Computed values

Task: estimate the r2SCAN meta-GGA result for Ba2Cd2Au4ZnCu (space group C222) (remark: without LO-TO splitting).
Answer: highest-frequency Γ mode without LO–TO splitting 139 cm⁻¹

Q: What does HSE06 hybrid DFT give for TiAl2 (space group Cmmm) (remark: without LO-TO splitting)?
A: The highest-frequency Γ mode without LO–TO splitting is 355 cm⁻¹.

Q: What does SG4 give for NiRu2 (space group P-3m1) (remark: without LO-TO splitting)?
A: The highest-frequency Γ mode without LO–TO splitting is 260 cm⁻¹.

Task: estimate the MACE-MPA-0 (machine-learned potential) result for LaAuAgGe2 (space group I-4m2) (remark: without LO-TO splitting).
Answer: highest-frequency Γ mode without LO–TO splitting 231 cm⁻¹

Q: What does BEEF-vdW give for PbCdSTe (space group R3m) (remark: without LO-TO splitting)?
A: The highest-frequency Γ mode without LO–TO splitting is 210 cm⁻¹.

Q: What does r2SCAN meta-GGA give for KB2BiO6 (space group R-3) (remark: without LO-TO splitting)?
A: The highest-frequency Γ mode without LO–TO splitting is 1219 cm⁻¹.

Task: estimate the DFT (PBEsol) result for ZrTaNb (space group P3m1) (remark: without LO-TO splitting).
Answer: highest-frequency Γ mode without LO–TO splitting 151 cm⁻¹

Q: What does HISS give for CaPdSn (space group P4/nmm) (constrained to the CaNiSn lattice) (remark: without LO-TO splitting)?
A: The highest-frequency Γ mode without LO–TO splitting is 220 cm⁻¹.